Simulation summary

Q: What does r2SCAN give for SrBr2 (Pnma, No. 62)?
A: The magnetic moment is 0.00 μ_B/atom.

Q: What does PBEsol give for Mg3MoN4 (P-1, No. 2)?
A: The magnetic moment is 0.00 μ_B/atom.

Task: estimate the r2SCAN+rVV10 result for MgV2O6 (Cmce).
Answer: magnetic moment 0.00 μ_B/atom

Q: What does r2SCAN give for AuInHfO5 (P1)?
A: The magnetic moment is 0.00 μ_B/atom.

Task: estimate the r2SCAN+U result for CuCdO2 (P21/c).
Answer: magnetic moment 0.25 μ_B/atom

Q: What does r2SCAN+rVV10 give for PtV2Te3 (C2/m, No. 12)?
A: The magnetic moment is 0.00 μ_B/atom.

Q: What does r2SCAN give for Nd2EuVSe6 (Pnnm) (remark: 4f moments left out; the magnetic order is undecided)?
A: The magnetic moment is 0.81 μ_B/atom.

Task: estimate the r2SCAN result for Zn3WO6 (P63/mcm).
Answer: magnetic moment 0.00 μ_B/atom

Q: What does r2SCAN+U give for Lu2NiFeO6 (P2_1/c, No. 14) (remark: the magnetic order is undecided)?
A: The magnetic moment is 0.60 μ_B/atom.

Task: estimate the r2SCAN result for CoPdBe (I4mm, No. 107).
Answer: magnetic moment 0.56 μ_B/atom

Task: estimate the r2SCAN+U result for Ba3Mn2Ta2O12 (Pn-3m).
Answer: magnetic moment 0.00 μ_B/atom

Q: What does r2SCAN give for CoGaGe2 (P4/nmm, No. 129)?
A: The magnetic moment is 0.00 μ_B/atom.

Task: estimate the r2SCAN result for LiZr2S3 (P63/mmc) (remark: the magnetic order is undecided).
Answer: magnetic moment 0.13 μ_B/atom

Task: estimate the r2SCAN result for TiGeRuO6 (C222_1, No. 20) (remark: the magnetic order is undecided).
Answer: magnetic moment 0.00 μ_B/atom

Q: What does r2SCAN give for BeSiN2 (Cm, No. 8)?
A: The magnetic moment is 0.00 μ_B/atom.

Q: What does r2SCAN+U+rVV10 give for CuSiO3 (Amm2, No. 38)?
A: The magnetic moment is 0.00 μ_B/atom.

Task: estimate the r2SCAN+rVV10 result for TcCCl7 (P2_1/c, No. 14).
Answer: magnetic moment 0.00 μ_B/atom

Q: What does r2SCAN+rVV10 give for Au5Ge2As3 (Cm)?
A: The magnetic moment is 0.00 μ_B/atom.

Q: What does r2SCAN+rVV10 give for ScGaTe2Se (P2_1/m, No. 11)?
A: The magnetic moment is 0.00 μ_B/atom.

Task: estimate the PBEsol result for TiWFe3Be (P6_3mc, No. 186) (remark: the magnetic order is undecided).
Answer: magnetic moment 0.00 μ_B/atom

Q: What does r2SCAN+rVV10 give for K3MoO5 (I4/m, No. 87)?
A: The magnetic moment is 0.00 μ_B/atom.

Task: estimate the r2SCAN result for Y3ZrCr6Mn2Al6C6 (Cm).
Answer: magnetic moment 0.09 μ_B/atom

Q: What does r2SCAN+rVV10 give for Zr2SnO5 (P4/mmm)?
A: The magnetic moment is 0.00 μ_B/atom.

Q: What does r2SCAN give for Hf2SiN4 (C2/m)?
A: The magnetic moment is 0.00 μ_B/atom.

Task: estimate the r2SCAN result for Ni16CoFe6Si7O40 (Imm2, No. 44).
Answer: magnetic moment 0.55 μ_B/atom

Task: estimate the r2SCAN+rVV10 result for CoRhZrTe6 (P-3m1, No. 164).
Answer: magnetic moment 0.00 μ_B/atom

Task: estimate the r2SCAN result for In2S3 (I41/amd).
Answer: magnetic moment 0.00 μ_B/atom

Task: estimate the rev-vdW-DF2 result for La3CuSiS7 (P6_3, No. 173).
Answer: magnetic moment 0.00 μ_B/atom

Q: What does r2SCAN+U give for MgMnScO4 (Imma)?
A: The magnetic moment is 0.00 μ_B/atom.

Q: What does r2SCAN give for BaSrCu2S3 (C2/c, No. 15)?
A: The magnetic moment is 0.00 μ_B/atom.

Task: estimate the r2SCAN+rVV10 result for BiGa2O5 (P21/c).
Answer: magnetic moment 0.00 μ_B/atom

Task: estimate the r2SCAN+U result for Ga2CrO5 (P2/m, No. 10) (remark: the magnetic order is undecided).
Answer: magnetic moment 0.25 μ_B/atom